Calculated properties

| Compound | Space group | Method | Remark | Top optical phonon [cm⁻¹] |
|---|---|---|---|---|
| K6ZnTe4 | #186 | PET-MAD-S 1.6 (machine-learned potential) | without LO-TO splitting | 158 |